r2SCAN+rVV10 gives polar orthorhombic (Pca21) HfO2 with Sc on 12.5% of the cation sites and compensating vacancies on 3.12% of the O sites ((111) thin film, in-plane biaxial strain 0%, one Hf28Sc4O62 quasirandom supercell, homogeneous ferroelectric switching along the Pbcm path in which O²⁻ penetrates the cation planes) a volume per cation site (at the transition state) of 32.52 Å³ and a computed band gap (at the transition state) of 4.1 eV. r2SCAN+rVV10 predicts that Sr/Mo co-substituted Pca2₁ HfO2 (Sr on 3.12% of cation sites, Mo on 3.12% of cation sites) (no applied stress, one quasirandom Hf30SrMoO64 supercell, single-domain homogeneous reversal by way of the T phase (P4_2/nmc)) has a volume per cation site (at the transition state) of 33.73 Å³ and a computed band gap (at the transition state) of 2.5 eV.